Within LDA, orthorhombic HfIrSn (#62) is found to have a DOS within ~0.4 eV of E_F of 0.475 states/eV per atom. Ge7Si6C3 (R3m) (at 12 GPa) was studied in GGA-PBEsol, where its DOS within ~0.4 eV of E_F equals 0.179 states/eV per atom. Within BEEF-vdW, orthorhombic Mg2NiS4 (#74) is found to have a DOS within ~0.4 eV of E_F of 0.513 states/eV per atom. Within r²SCAN, triclinic Co2Ni3Pt5Cu6 (#1) (P1 order with 59% unlike pairs) is found to have a DOS within ~0.4 eV of E_F of 0.679 states/eV per atom, a degree of spin polarisation around E_F of -46.29 % and a maximum local spin moment of 2.104 μB. Within rev-vdW-DF2, SnPt4Te10 (C2/m) (at 3 GPa) is found to have a DOS within ~0.4 eV of E_F of 0.407 states/eV per atom. trigonal Ba3La6CoCu2 (#162) (P-31m order with 67% unlike pairs) was studied in GGA-PBEsol, where its DOS within ~0.4 eV of E_F equals 1.522 states/eV per atom. Within r²SCAN, tetragonal CdMnSn (#129) (remark: not the ground state) is found to have a DOS within ~0.4 eV of E_F of 0.453 states/eV per atom and a maximum local spin moment of 4.110 μB. hexagonal Ti2Se3Te (#187) (on the lattice of Mo2Se3Te) was studied in HSE06+D3(BJ), where its DOS within ~0.4 eV of E_F equals 0.330 states/eV per atom. orthorhombic Nb3Ru5Ni4 (#47) (-3% biaxial strain in the (100) plane) was studied in GGA-PBEsol, where its DOS within ~0.4 eV of E_F equals 0.829 states/eV per atom, its energy difference ΔE with respect to the unstrained lattice equals 31.80 meV atom⁻¹ and its average in-plane normal stress (+ tensile, − compressive) equals -13.47 GPa. Within rev-vdW-DF2, rhombohedral Zn2SbTi3O8 (#166) (on the lattice of Zn2SbNi3O8) is found to have a DOS within ~0.4 eV of E_F of 0.426 states/eV per atom. orthorhombic BaCaRu2O6 (#31) was studied in LDA, where its DOS within ~0.4 eV of E_F equals 0.832 states/eV per atom. Within GGA-PBEsol, Ir2Co4PtGeSi4 (I4mm) is found to have a DOS within ~0.4 eV of E_F of 0.604 states/eV per atom, a degree of spin polarisation around E_F of -15.21 % and a maximum local spin moment of 0.564 μB. trigonal Ti2FeF9 (#164) was studied in LDA, where its DOS within ~0.4 eV of E_F equals 0.461 states/eV per atom, its degree of spin polarisation around E_F equals -81.11 % and its maximum local spin moment equals 3.610 μB. Within rev-vdW-DF2, trigonal ScGa2Sb3As6 (#156) is found to have a DOS within ~0.4 eV of E_F of 0.360 states/eV per atom. Within SOGGA, hexagonal Ti3Co13 (#187) is found to have a DOS within ~0.4 eV of E_F of 1.131 states/eV per atom, a degree of spin polarisation around E_F of -47.13 % and a maximum local spin moment of 1.694 μB. TiNb3S4Se4 (P3m1) (at 1.5 GPa) was studied in rVV10, where its DOS within ~0.4 eV of E_F equals 0.589 states/eV per atom, its degree of spin polarisation around E_F equals -4.85 % and its maximum local spin moment equals 0.300 μB. orthorhombic NbPdSi (#62) (-1.2% biaxial strain in the (010) plane) was studied in r2SCAN+SOC (remark: doubtful: the average over energy may be far from the value at the Fermi level itself, and can even change the other way), where its DOS within ~0.4 eV of E_F equals 0.529 states/eV per atom. Within LDA, trigonal HfZr3Zn8 (#156) is found to have a DOS within ~0.4 eV of E_F of 0.939 states/eV per atom. Within r²SCAN, trigonal Ti6N6TeS2 (#162) is found to have a DOS within ~0.4 eV of E_F of 0.137 states/eV per atom, a G_H of 71.41 GPa, an E_VRH of 186.9 GPa, a C11 of 264.6 GPa, a C12 of 143.2 GPa and a C13 of 100.6 GPa. Within r²SCAN, C14 TiCr2 (at 6 GPa) is found to have a DOS within ~0.4 eV of E_F of 0.653 states/eV per atom. monoclinic Ag2P2S7 (#12) was studied in SCAN+rVV10, where its DOS within ~0.4 eV of E_F equals 0.501 states/eV per atom. tetragonal CuAuAgIn (#119) (at 6 GPa) was studied in LDA, where its DOS within ~0.4 eV of E_F equals 0.241 states/eV per atom. Within GGA-PBEsol, tetragonal Cr4TlGa (#129) (remark: doubtful) is found to have a DOS within ~0.4 eV of E_F of 0.823 states/eV per atom, a degree of spin polarisation around E_F of 1.09 % and a maximum local spin moment of 0.805 μB. Within HSE, monoclinic Y4Au4SiGe3 (#8) (+2.4% biaxial strain in the (010) plane) is found to have a DOS within ~0.4 eV of E_F of 0.334 states/eV per atom, an energy difference ΔE with respect to the unstrained lattice of 11.24 meV atom⁻¹ and an average in-plane normal stress (+ tensile, − compressive) of 3.436 GPa. Within GGA-PBEsol, tetragonal PbPr2Sc2O7 (#139) (at 6 GPa) is found to have a DOS within ~0.4 eV of E_F of 0.985 states/eV per atom, a degree of spin polarisation around E_F of 97.73 % and a maximum local spin moment of 1.864 μB. MoCo2Pt (I4/mmm) (at 5 GPa) was studied in TPSS, where its DOS within ~0.4 eV of E_F equals 1.036 states/eV per atom and its maximum local spin moment equals 1.140 μB. tetragonal FeNi3 (#139) was studied in LDA (remark: not the ground state; doubtful), where its DOS within ~0.4 eV of E_F equals 1.422 states/eV per atom, its maximum local spin moment equals 2.553 μB, its magnetocrystalline anisotropy energy E_MCA (positive favors an easy axis) equals 0.036 meV atom⁻¹, its magnetocrystalline anisotropy energy per unit volume (positive values favor an easy axis) equals 0.566 MJ/m³ and its orbital moment m_orb of the most strongly magnetic element equals 0.063 μB. When FeNi3 (Pm-3m) is measured, the magnetic anisotropy constant is -0.0025 MJ/m³ (K1, slowly cooled, atomically ordered). When FeNi3 (phase not stated) is measured, the ordered moment is 2.97 μB (for Fe, ordered alloy, order about 0.9 assumed, neutron diffraction). monoclinic W2Pt2AlCu (#11) (-3% biaxial strain in the (001) plane) was studied in mBEEF, where its DOS within ~0.4 eV of E_F equals 0.445 states/eV per atom. Within GGA-PBEsol, Zr3TaMn8 (R3m) (spins ferromagnetic) is found to have a DOS within ~0.4 eV of E_F of 1.279 states/eV per atom, a degree of spin polarisation around E_F of 19.31 % and a maximum local spin moment of 0.843 μB. Within r²SCAN, rhombohedral Lu6TaO12 (#148) (-3% biaxial strain in the (0001) plane) is found to have a DOS within ~0.4 eV of E_F of 0.422 states/eV per atom and an average in-plane normal stress (+ tensile, − compressive) of -11.85 GPa. NbRu5CoAl5 (I-4m2) was studied in rev-vdW-DF2, where its DOS within ~0.4 eV of E_F equals 0.590 states/eV per atom. orthorhombic Ti2NbCo4Ge4 (#71) was studied in LDA, where its DOS within ~0.4 eV of E_F equals 0.778 states/eV per atom.